Simulation summary

Q: What does r2SCAN + SOC give for InAuSe$_2$ (I$\bar{4}$2m)?
A: The valence spin splitting is 140 meV, the conduction spin splitting is 0.00 meV and the conduction spin splitting coefficient α is 0.10 eV Å.

Task: estimate the r2SCAN meta-GGA result for Ag$_5$MgCa (I$\bar{4}$m2) (remark: metallic, and in good metals electrons carry most of the heat).
Answer: electronic thermal conductivity by Wiedemann Franz at 300 K 100 W/(m K), bulk over shear modulus 3.03, longitudinal sound speed 3.77 km/s, transverse sound speed 1.81 km/s, mean sound speed 2.03 km/s, Debye temperature 224 K and minimum lattice thermal conductivity 0.56 W/(m K)

Task: estimate the r2SCAN+U result for Ca$_3$Ge$_3$Mo$_2$O$_{12}$ (Ia$\bar{3}$d).
Answer: field gradient Vzz (O) 9.55 ×10²¹ V/m², field gradient's asymmetry (O) 0.41, quadrupole coupling size (O) 5.91 MHz and highest NQR line (O) 1.72 MHz

Q: What does r2SCAN meta-GGA give for AlZn$_2$PtY (Imm2)?
A: The absorption of a small sphere in water (400 to 700 nm) is 21 μm²/μm³ and the absorption of a small sphere in water (700 to 1350 nm) is 3.8 μm²/μm³.

Task: estimate the r2SCAN meta-GGA result for NpPrO$_4$ (R$\bar{3}$m).
Answer: mean electron mass 6.40 m_e

Task: estimate the r2SCAN+rVV10 result for C$_{10}$H$_{10}$FeN$_4$O$_{10}$ (P$\bar{1}$).
Answer: mean Bader charge (Fe) 1.49 e, mean Bader charge (C) 1.10 e, mean Bader charge (O) -1.25 e, mean Bader charge (N) -1.32 e and mean Bader charge (H) 0.53 e

Q: What does r2SCAN meta-GGA give for Ni5Rh6Ir (Cmmm)?
A: The mean Bader basin volume (Ni) is 10.4 Å³, the mean Bader basin volume (Rh) is 14.1 Å³ and the mean Bader basin volume (Ir) is 15.3 Å³.

Task: estimate the r2SCAN+rVV10 result for LaBr$_2$Cl (P2$_1$/m).
Answer: electron mass (at 12° from the normal to the ab plane) 29 m_e and electron mass (at 12° from a) 37 m_e

Q: What does r2SCAN meta-GGA give for La2MnScSe5 (Cmc21)?
A: The mean Bader basin volume (La) is 22.2 Å³, the mean Bader basin volume (Mn) is 13.6 Å³, the mean Bader basin volume (Sc) is 11.3 Å³ and the mean Bader basin volume (Se) is 30.7 Å³.

Task: estimate the r2SCAN meta-GGA result for SnNi$_3$S$_4$ (C2).
Answer: states at Fermi level with spin-orbit coupling 0.20 per eV per atom

Task: estimate the r2SCAN+rVV10 result for BaCdSb2 (I4/mmm).
Answer: unscreened plasma energy of free electrons 3.28 eV, least unscreened plasma energy over polarisations 0.33 eV, lowest plasmon 11.62 eV, sunlight absorbed by an opaque piece 55 %, daylight through a 10 nm film 47 % and width of hyperbolic range 1.11 eV

Task: estimate the r2SCAN meta-GGA result for Hf2PdP2 (P63/mmc).
Answer: resistivity times mean free path along worst axis 44.1 ×10⁻¹⁶ Ω m²